ordered Sn$_{0.125}$Ge$_{0.125}$Si$_{0.75}$ (space group I-4) (+1.2% biaxial strain parallel to (100)) was studied in r²SCAN, where its hole effective mass m$_{h}$* harmonically averaged over directions equals 0.178 m₀, its E(ε) − E(0) equals 3.048 meV per atom and its average in-plane stress (tensile positive) equals 1.848 GPa.

V2Mn4GeSi (space group P4/mmm) was studied in PBEsol, where its K$_{0}$ equals 254 GPa.

Within MACE-MPA-0 (machine-learned potential), Y$_{5}$OSe$_{4}$ (space group I4/m) is found to have a polycrystalline shear modulus in the Voigt-Reuss-Hill approximation of 37.51 GPa, a Hill-averaged Young's modulus of 95.77 GPa, a c$_{11}$ of 148.6 GPa, a c$_{12}$ of 44.44 GPa, a c$_{13}$ of 20.50 GPa and a c$_{33}$ of 175.2 GPa.

Within Stillinger-Weber (force field), ZnHg$_{3}$S$_{2}$Te$_{2}$ (space group P3m1) (+2.4% biaxial strain parallel to (0001)) is found to have an E(ε) − E(0) of 8.032 meV per atom and an average in-plane stress (tensile positive) of 1.946 GPa.